A neutral Ag vacancy (site 2 of 2) in Ag2GaSnSe4 (I-4) (40-atom cell, from the pure elements) was studied in r²SCAN, where its formation energy equals -0.29 eV. A neutral Sr-on-Mg antisite defect (Sr_Mg) in ordered Ba0.5Sr0.5MgSi (P4mm, no. 99) (24-atom supercell, referenced to the pure elements) was studied in PET-OMat-S (machine-learned potential), where its formation energy equals 0.98 eV. Within HSE06, a neutral Zr vacancy defect (Vac_Zr) (site 1 of 3) in ordered Hf0.5Zr1.5TaN3 (Cm, no. 8) (36-atom supercell, referenced to the pure elements) (remark: doubtful: it includes the strain energy of another functional's geometry) is found to have a formation energy of 2.46 eV. Within HSE06, a neutral Nb vacancy defect (Vac_Nb) in Nb1 Ni5 (F-43m, no. 216) (24-atom supercell, Nb-rich conditions) (remark: doubtful: it includes the strain energy of another functional's geometry) is found to have a formation energy of 5.20 eV. A neutral N vacancy defect (Vac_N) (next to 2 Ge and 2 Sn) in ordered SnGe1.5Si0.5N4 (Imm2, no. 44) (28-atom supercell, referenced to the pure elements) was studied in WC (remark: doubtful: it includes the strain energy of another functional's geometry), where its formation energy equals 1.53 eV. Within r²SCAN, a neutral Si vacancy in Ba3Cu3Si2 (R-3m) (32-atom cell, from the pure elements) is found to have a formation energy of 2.30 eV. Within PET-OMat-S (machine-learned potential), a neutral As vacancy defect (Vac_As) in As2 Sc3 Te1 (I4/mmm, no. 139) (30-atom supercell, referenced to the pure elements) is found to have a formation energy of 3.28 eV. A neutral Zn vacancy in MgCdZnSe3 (Cm) (36-atom cell, from the pure elements) was studied in AM05 (remark: doubtful: it includes the strain energy of another functional's geometry), where its formation energy equals 3.67 eV. A neutral Nb vacancy in ScNb2Si2 (P4/mbm) (30-atom cell, from the pure elements) was studied in PBEsol, where its formation energy equals 3.69 eV. A neutral Ni-on-Si antisite defect (Ni_Si) in Mg2 Ni3 Si1 (R-3m, no. 166) (24-atom supercell, referenced to the pure elements) was studied in BLYP (remark: doubtful: it includes the strain energy of another functional's geometry), where its formation energy equals 1.12 eV. Within PBEsol, a neutral Al vacancy in InAlB2N4 (Pmm2) (32-atom cell, from the pure elements) is found to have a formation energy of 5.08 eV. A neutral O vacancy in BaIrGaO6 (P312) (27-atom cell, from the pure elements) was studied in PBEsol, where its formation energy equals 1.31 eV.